crystal; space group; method; result
Au₂AgMg₈; Immm; r²SCAN; "mean Bader basin volume (Mg) 7.7 Å³; mean Bader basin volume (Ag) 51.0 Å³; mean Bader basin volume (Au) 51.4 Å³"
C₈H₁₃F₂N₃O₃S; P2₁; r²SCAN+rVV10; "mean Bader basin volume (C) 7.4 Å³; mean Bader basin volume (H) 4.1 Å³; mean Bader basin volume (O) 15.2 Å³; mean Bader basin volume (N) 13.0 Å³; mean Bader basin volume (S) 26.3 Å³; mean Bader basin volume (F) 17.1 Å³"
Al₂Th₂Se; R3̄m; r²SCAN+rVV10; "mean Bader basin volume (Th) 25.8 Å³; mean Bader basin volume (Al) 17.2 Å³; mean Bader basin volume (Se) 29.9 Å³"
Tb4Sb3; I-43d; r²SCAN+rVV10; "mean Bader basin volume (Tb) 19.6 Å³; mean Bader basin volume (Sb) 38.0 Å³"
RbAg2VCl8; P-1; r²SCAN+rVV10; "mean Bader basin volume (Rb) 27.0 Å³; mean Bader basin volume (Ag) 19.1 Å³; mean Bader basin volume (V) 8.3 Å³; mean Bader basin volume (Cl) 27.4 Å³"
NH₄CdCl₃; Pnma; r²SCAN+rVV10; "mean Bader basin volume (N) 14.7 Å³; mean Bader basin volume (H) 2.8 Å³; mean Bader basin volume (Cd) 16.1 Å³; mean Bader basin volume (Cl) 29.6 Å³"
Tl2LaAcSe4; P2/m; r²SCAN+rVV10; "mean Bader basin volume (Tl) 32.6 Å³; mean Bader basin volume (La) 22.6 Å³; mean Bader basin volume (Ac) 25.8 Å³; mean Bader basin volume (Se) 37.1 Å³"
BaSr3Pt; Cmc21; r²SCAN+rVV10; "mean Bader basin volume (Ba) 47.8 Å³; mean Bader basin volume (Sr) 42.4 Å³; mean Bader basin volume (Pt) 58.4 Å³"
V₃LaBa₃O₁₂; Cm; r²SCAN; "mean Bader basin volume (Ba) 22.6 Å³; mean Bader basin volume (La) 19.7 Å³; mean Bader basin volume (V) 7.4 Å³; mean Bader basin volume (O) 15.3 Å³"
TiKCl₃; P1; r²SCAN+U+rVV10; "mean Bader basin volume (K) 22.1 Å³; mean Bader basin volume (Ti) 11.6 Å³; mean Bader basin volume (Cl) 31.7 Å³"
AuPt₂V; P4/mmm; r²SCAN; "mean Bader basin volume (V) 9.1 Å³; mean Bader basin volume (Pt) 17.7 Å³; mean Bader basin volume (Au) 17.0 Å³"
Tl₅Te₂I; I4/mcm; r²SCAN+rVV10; "mean Bader basin volume (Tl) 30.8 Å³; mean Bader basin volume (Te) 39.0 Å³; mean Bader basin volume (I) 42.5 Å³"
GaCo₅La₁₂; C2/m; r²SCAN; "mean Bader basin volume (La) 28.5 Å³; mean Bader basin volume (Co) 23.2 Å³; mean Bader basin volume (Ga) 38.6 Å³"
Ag5Al7; Amm2; r²SCAN; "mean Bader basin volume (Ag) 20.4 Å³; mean Bader basin volume (Al) 13.6 Å³"
Zn₂CuNi₉; P4/mmm; r²SCAN; "mean Bader basin volume (Ni) 11.1 Å³; mean Bader basin volume (Cu) 10.5 Å³; mean Bader basin volume (Zn) 10.4 Å³"
K₂RbGeSe₃; C2/m; r²SCAN+rVV10; "mean Bader basin volume (Rb) 28.3 Å³; mean Bader basin volume (K) 23.6 Å³; mean Bader basin volume (Ge) 16.9 Å³; mean Bader basin volume (Se) 43.6 Å³"